DFT results

## amorphous form of InGaZnO4, Zn atom (bonded to 4 O; 2.64 Å from the defect) at an O vacancy (charge +2; the missing O was bonded to 1 Ga and 2 Zn; nearest metals Zn at 2.6 Å, Zn at 2.8 Å, Zn at 2.9 Å, Ga at 2.9 Å and Ga at 3.5 Å)
r²SCAN results
remark: such values missed their lab check; a learned potential made the glass
⁶⁷Zn quadrupolar coupling constant C_Q: 31.2 MHz
asymmetry parameter of the nuclear quadrupole interaction: 0.41

## amorphous In-Ga-Zn oxide (In:Ga:Zn = 4:2:3), In atom (bonded to 5 O; 3.91 Å from the defect) at interstitial H (charge -1; as H on metal; nearest metals In at 1.8 Å, Ga at 2.3 Å, Ga at 2.7 Å, Zn at 2.8 Å and Zn at 3.0 Å)
LAK on r²SCAN geometries results
remark: such values missed their lab check, which had only other elements; a learned potential made the glass; usually not the lowest form at this charge
¹¹⁵In NQCC (C_Q): -127 MHz

## OH adsorbed on Ir(111) precovered with 9.7 O per nm², 1.03 nm² cell
rev-vdW-DF2 results
remark: this method missed its lab check on clean surfaces; the layer rearranges into a higher form than its reference, and a lower one may exist; the search may have missed a lower arrangement of the layer
ΔEf [H2O(g)/H2(g) reference]: 0.70 eV
E_ads − E_ads(clean surface), positive if weaker: 0.50 eV

## amorphous Al2O3 with 7.2 OH per 100 Å² of surface, tricarbonyl(trimethylenemethane)ruthenium adsorbed on a full inhibitor layer of acetylacetone (enol) (bound by Hacac + OH* → C5H7O2* + H2O; 3.6 per nm²), 1.11 nm² cell
transition-state theory on rev-vdW-DF2//r²SCAN+rVV10 results
remark: not checked against measurements; one patch of a glass that a learned potential made; the slab has a lower form; with estimated vibrations
log10(k_des/s⁻¹) for molecular desorption at 150 °C: 12.9

## yttrium-doped ZrO2 in the polar Pca2_1 phase, Y on 6.25% of cation sites with compensating V_O on 1.56% of O sites, clamped to the polar phase's (111) plane at -3% biaxial strain, in its own lowest orientation, one quasi-random Zr30Y2O63 cell
r²SCAN+rVV10 results
effective coordination number (ECN) of Y: 6.4
average bond distance of Y to its bonded neighbors: 2.239 Å
effective coordination number (ECN) of Zr: 6.6
average bond distance of Zr to its bonded neighbors: 2.122 Å
effective coordination number (ECN) of O: 3.4
average bond distance of O to its bonded neighbors: 2.127 Å

## bond scission in Ti(CH3)Cl3* giving TiCl3* and CH3* on C49-TiSi2(021) terminated by Si atoms (lattice constants a < c < b)
optB88-vdW//rev-vdW-DF2 results
remark: this method puts whole depositions too far uphill; the surface itself rearranges
surface reaction energy ΔE, each adsorbate in its own cell: -1.88 eV

## amorphous In-Zn-O with In:Zn = 1:3, O atom (bonded to 4 Zn; 4.00 Å from the defect) at interstitial H (charge +1; as a hydroxyl; nearest metals Zn at 2.4 Å, Zn at 2.5 Å, Zn at 2.6 Å, In at 2.7 Å and Zn at 2.8 Å)
LAK on r²SCAN geometries results
remark: such values missed their lab check; a learned potential made the glass; includes a lasting rearrangement of the glass
electric quadrupole coupling constant C_Q of the O-17 nucleus: 2.78 MHz

## amorphous In-Ga-Zn oxide (In:Ga:Zn = 1:1:4), In atom (bonded to 5 O; 3.44 Å from the defect) at an O vacancy (charge 0; the missing O was bonded to 4 Zn; nearest metals Zn at 1.7 Å, Zn at 1.9 Å, Zn at 1.9 Å, Zn at 3.0 Å and In at 3.4 Å)
LAK on r²SCAN geometries results
remark: such values missed their lab check, which had only other elements; a learned potential made the glass
¹¹⁵In NQCC (C_Q): 204 MHz

## hydroxylated monoclinic HfO2(-111), with 2.3 terminal OH and 2.3 bridging OH per nm², surface O atom (bonded to Hf, and to Ti of the adsorbate; accepting an H bond from O; level with the adsorbate-free surface's top heavy atom) beside the adsorbed product of the step O-H* + Ti(OiPr)4 → O-Ti(OiPr)3* + iPrOH, coverage 0.76 per nm²
r²SCAN ΔSCF on r²SCAN+rVV10 geometries results
remark: its lab check passed, but had no case like this; the product may have lower forms
O 1s binding energy (referenced to the vacuum level of the adsorbate-free surface, calibrated to one measured line): 535.06 eV
XPS chemical shift of O 1s from the substrate component: -0.14 eV
initial-state O 1s chemical shift referenced to the substrate signal: 0.02 eV
final-state (screening) contribution to the O 1s binding energy shift from the substrate line: -0.16 eV

## HfSi2 in Cmcm, Hf self-interstitial
r²SCAN + transition-state theory with r²SCAN vibrations results
remark: this method missed its lab check on diffusion in compounds; its lowest form is Hf on Si's site plus Si interstitial; a lower path may exist
log10(D_defect,a / cm² s⁻¹) at 300 °C: -12.4

## single Mo atom adsorbed on a free-standing 2H-MoS2 monolayer at +2% biaxial strain
r²SCAN+rVV10 results
stable defect charge q (EF = midgap): 1 e

## amorphous Al2O3 on an amorphous SiO2 substrate, Si atom (bonded to 3 O at 1.57 to 1.63 Å and 1 F at 1.63 Å; bonded to the added F; 0.1 Å into the amorphous Al2O3 from the interface) at an O vacancy with added F (charge +1; 0.3 Å into the amorphous Al2O3 from the interface) in a stack
HSE06 ΔSCF results
remark: atoms' shifts narrowly missed their lab check; one small model of the interface; includes a wider rearrangement of the stack; the frozen core made Si's shifts 12% too large in test molecules
change in the same atom's Si 2p binding energy on introducing the defect: 2.08 eV

## SiO2 on pseudomorphic Si0.75Ge0.25(001) with the in-plane lattice constant of Si, Si dangling bond (backed by two Si and one Ge, a centre of the Pb family) near the interface, 0.9 Å into the Si0.75Ge0.25 from interface 1, total charge 0, reaction: Si• + NH3 → Si-NH2 + H
LC-ωPBE results
remark: one path at one site in one model; the bonds that change differ from those named; the released atom ends up bonded, not free; may include a change elsewhere in the stack; the products have a lower arrangement; not checked against measurements
ΔEFS vs. DB⁰ + NH3(g): 0.15 eV

## layered hexagonal (held flat) GaN with Sc on 16.7% of the cation sites, clamped to the wurtzite phase's (0001) plane at -2% biaxial strain, one quasi-random Ga40Sc8N48 cell
r²SCAN+rVV10 results
cell volume per cation: 22.97 Å³
ratio of the c to the a lattice parameter: 1.665
mean in-plane stress (tensile positive): -27.3 GPa

## TaSi2 in P6_222, vacancy-mediated migration of Ni, on Ta's site, paired with a vacancy of Ta
PBEsol on r²SCAN geometries results
remark: the same calculation in r2SCAN missed its lab check; an upper bound
diffusion activation energy at constant vacancy concentration: 5.11 eV

## the gas-phase reaction SnMe3(dmp) → SnMe3 + dmp, dmp: 3-dimethylaminopropyl
a collision-limit estimate on ωB97M-V//PBE0-D3(BJ) results
remark: not checked against measurements
log₁₀ of the upper-bound high-pressure-limit rate coefficient in s⁻¹ at 200 °C: -11.1
log₁₀ of the upper-bound high-pressure-limit rate coefficient in s⁻¹ at 300 °C: -5.6
log₁₀ of the upper-bound high-pressure-limit rate coefficient in s⁻¹ at 400 °C: -1.7

## rutile MgF2 in P42/mnm, interstitial P
DD-RSH-CAM results
r_min(P–F), charge state q = +5: 1.58 Å
r_min(P–F), charge state q = +3: 1.53 Å
r_min(P–F), charge state q = +2: 1.60 Å
r_min(P–F), charge state q = +1: 1.74 Å
r_min(P–F), charge state q = 0: 1.61 Å
r_min(P–F), charge state q = -1: 1.71 Å

## gas-phase reaction SeH(NEtMe) → SeH(NHMe) + C2H4
transition-state theory on ωB97M(2)//PBE0-D3(BJ) results
remark: not checked against measurements
log10 of the high-pressure-limit rate constant in s⁻¹ at 200 °C: -17.6
log10 of the high-pressure-limit rate constant in s⁻¹ at 300 °C: -12.1
log10 of the high-pressure-limit rate constant in s⁻¹ at 400 °C: -8.3

## elementary step BH3* + Cl* → BH2* + HCl* on Rh(111)
rev-vdW-DF2 results
remark: not checked against measurements
surface reaction energy ΔE, each adsorbate in its own cell: 1.40 eV

## model structure 2 for the SiO2-on-Si(110) system, Si atom (bonded to 3 Si at 2.36 to 2.42 Å; 0.0 Å from the defect's centre; 0.9 Å into the Si from the interface) at a Si dangling bond (backed by three Si, a centre of the Pb family) (charge -1; 0.9 Å into the Si from the interface) in a stack
HSE06 results
remark: one small model of the interface
IAO atomic charge of silicon in the electronic ground state: -0.37 e

## amorphous Si2N2O surface with 1.7 NH2/nm², 3.4 OH/nm² and 3.4 NH/nm², etch step (*NH)2(*O)SiF + HF(g) → (*NH)2SiF2 + *OH (HF breaking the Si-O back bond), at the Si that starts bonded to F at 1.59, O at 1.64, N at 1.69 and N at 1.71 Å, whose 1.64 Å bond breaks, 1.18 nm² cell
rev-vdW-DF2//r²SCAN+rVV10 results
remark: not checked against measurements; one patch of a glass that a learned potential made; one site of one small amorphous model; the surface is metastable, as it has a lower form
pre-reaction adsorption energy (negative = favorable): -0.42 eV
net energy change from non-interacting reactants to product at the preferred site among those tested: -0.74 eV

## SiH(NMe2)3 adsorbed on bare bixbyite Y2O3(111), coverage 0.52 per nm², intact
RPBE-D3//r²SCAN+rVV10 results
remark: not checked against measurements; at best metastable, as a reacted form is lower in r2SCAN+rVV10
Ead (negative values indicate attraction to the surface): -1.47 eV

## pristine (010) facet of Pnma NiSi (smallest lattice constant b), C atom (in C5CrO5; bonded to O and Cr, and to Ni of the surface) of reacted Cr(CO)6 (split into C5CrO5 (on Ni and Si) and CO (on Ni)), coverage 0.89 per nm²
r²SCAN ΔSCF on r²SCAN+rVV10 geometries results
remark: not checked against measurements; the thin slab distorts; the surface is metastable, as it has a lower form; other products may be lower
ΔBE(C 1s) vs. C bonded to O and Cr in Cr(CO)6(g), bare-surface work function added: -2.99 eV
initial-state part of the C 1s shift (relative to C bonded to O and Cr in gaseous Cr(CO)6, after adding the adsorbate-free surface's work function): -0.16 eV
final-state (screening) part of the C 1s shift (relative to C bonded to O and Cr in gaseous Cr(CO)6, after adding the adsorbate-free surface's work function): -2.83 eV

## amorphous SiCN:H with a hydrogen content of 39 at.% (simulation cell Si36N22C28H54), reaction Si-C + HBr → Si-Br + H-C of one molecule with one Si-C bond, at one 1.92 Å bond picked for a low transition state, with the attacked Si bonded to 2 N and 2 C, and the leaving C to 1 H and 3 Si at angles of 93°, 102° and 146° to the bond
r²SCAN on r²SCAN+rVV10 geometries results
remark: barely checked against measurements; the glass is a bond-switching model; probably about 0.2 eV too low, to judge by coupled cluster on molecules; the highest of 2 saddles
saddle-point energy (isolated molecule + pristine glass taken as zero): 0.09 eV
transition-state energy above the molecule's lowest state beside the bond: 0.34 eV

## β-Si3N4(0001) with 6.0 NH2/nm² and 6.0 NH/nm², band of the scissor of NH2 bonded to Si (3 modes per cell) at the reacting site after the step N-H* + Hf(NMe2)4 → N-Hf(NMe2)3* + HNMe2, 1.5 nm² cell
r²SCAN+rVV10 results
remark: such values missed their lab check in r2SCAN+rVV10; the product may have lower forms
harmonic frequency ω of the band's lowest-frequency mode: 1537 1/cm
position of the band's highest-lying mode in the harmonic approximation: 1558 1/cm

## CF3COOH on unpassivated Cu2O(111), coverage 0.81 per nm², intact
r²SCAN+rVV10 results
remark: at best metastable, as a reacted form is lower in r2SCAN+rVV10
Bader charge on the adsorbate (net, positive for electron loss): -0.05 e
adsorbate-induced shift of the vacuum level: -0.57 eV

## onefold-coordinated O atom bonded to a single Hf near the interface of amorphous HfO2 on monolayer WS2, 2.0 Å into the amorphous HfO2 from interface 1, Fermi level at the VBM of monolayer WS2, against H2 molecules
HISS results
remark: one site in one model; not checked against measurements
formation energy relative to the H-passivated site (q = +1): 2.52 eV
formation energy relative to the H-passivated site (q = 0): 3.06 eV
formation energy relative to the H-passivated site (q = -1): 3.61 eV

## initially bare InP(110), after adsorbing 8.2 Cl per nm², reaction HCl(g) → Cl(surface) + 1/2 H2(g), 1.47 nm² cell
rev-vdW-DF2//r²SCAN+rVV10 results
remark: r2SCAN+rVV10 missed its lab check on metals; a rebuilt layer, which a real surface needn't reach
average reaction energy from zero to this coverage: -0.76 eV

## gas-phase electron-impact dissociative ionization InH2F + e⁻ → H⁺ + InHF + 2e⁻
B2GP-PLYP-D3(BJ)//ωB97X-D3(BJ) results
remark: not checked against measurements
thermochemical onset at 0 K: 16.41 eV

## ligand redistribution MoOCl4(g) + SiH2I2(g) → MoOCl3I(g) + SiH2ClI(g)
r²SCAN-D4//ωB97X-D3(BJ) results
remark: not checked against measurements
enthalpy of reaction at 298 K: -11.6 kJ mol⁻¹

## amorphous SiO2 with 4.1 OH per nm², carrying the product of O-H* + MoCp2H2 → O-MoH(C5H5)2* + H2, reaction MoH(C5H5)2* + H2 → MoH2(C5H5)* + CpH, 1.45 nm² cell, gas at 10 Pa
transition-state theory on r²SCAN+rVV10 results
remark: not checked against measurements; from a constrained structure, not a true saddle; one patch of a glass that a learned potential made; the precursor's own reaction is doubtful; the slab has a lower form; with estimated vibrations
Ea(from adsorbed state, 250 °C) in the Arrhenius rate law: 1.87 eV
lg(A/s⁻¹) for the forward reaction of the adsorbed reactant, T = 250 °C: 11.5
base-10 logarithm of the unimolecular rate constant from the adsorbed state in s⁻¹ at 250 °C: -6.5
lg of the reactive collision probability at the surface at 250 °C: -19.2

## SiMe3F adsorbed on bare cubic TaN(100), distorted, coverage 0.65 per nm², intact
r²SCAN+rVV10 results
remark: this method missed its lab check; the thin slab distorts; the surface is metastable, as it has a lower form; at best metastable, as a reacted form is lower in r2SCAN+rVV10
Ead (negative values indicate attraction to the surface): -0.93 eV